{"compound": "Ag2SnSb", "space_group": "R-3m", "method": "PBEsol", "formation energy from the elements [eV/atom]": 0.13}
{"compound": "PtCu", "space_group": "P4mm", "method": "r2SCAN", "ab-plane electron-phonon resistivity at 300 K [μΩ·cm]": 5.267, "ρc (phonon-limited, 300 K) [μΩ·cm]": 8.332, "λep": 0.221, "mean free path of electrons at 300 K [nm]": 16.05}
{"compound": "GaSe", "space_group": "P63/mmc", "system": "starting from the NiAs-type structure", "method": "r2SCAN+D3(BJ)", "average DOS within approximately ±0.2 eV of the Fermi level [states/eV per atom]": 0.275, "mean Fermi speed [10⁵ m/s]": 8.447, "total-energy difference E − E_P63/mmc [meV atom⁻¹]": 294.7}
{"compound": "MnAl", "space_group": "Pm-3m", "system": "+1.6% biaxial strain in the (110) plane, other dimensions held", "method": "r2SCAN+SOC", "net magnetic moment μ [μB/atom]": 1.68}